PBEsol predicts that P substituting for C (next to 6 Ta) in Ta2Nb3C2N3 [P3m1] (1 in 8) has a substitution energy of 0.58 eV.
optB86b-vdW predicts that the point defect Br_Te (site 3 of 4) in Bi₄GeTe₇ [P3̄m1, No. 164] (1 in 21) (remark: doubtful: it includes the strain energy of another functional's geometry) has a substitution energy of -0.35 eV.
PBEsol predicts that a vanadium-on-iridium substitution in B2 AlIr (1 in 16) has a substitution energy of 1.38 eV.
LDA gives Pb substituting for Sb in MgNi2Sb [Fm-3m] (1 in 8) (remark: doubtful: it includes the strain energy of another functional's geometry) a substitution energy of 0.58 eV.
LDA gives the point defect Fe_Pt in Ga₈GePt₆ [R3̄, No. 148] (1 in 12) (remark: doubtful: it includes the strain energy of another functional's geometry) a substitution energy of 0.94 eV.
rVV10 gives the point defect Te_S in tin disulfide [C2/m, No. 12] (1 in 24) a substitution energy of 0.64 eV.
r2SCAN gives the point defect Bi_Zn in zinc silicate-II (1 in 8) a substitution energy of 3.95 eV.
MACE-MPA-0 (machine-learned potential) gives Ni substituting for Si (next to 3 Hf and 6 Pt) in Hf3Pt4Si4 [C2/m] (1 in 12) a substitution energy of 0.58 eV.